First-principles data

BaMn2Sn2 in I4/mmm; HSE06; calculated VBM–CBM gap 0.0 eV
Co5MnS8 in F-43m; r²SCAN; calculated VBM–CBM gap 0.5 eV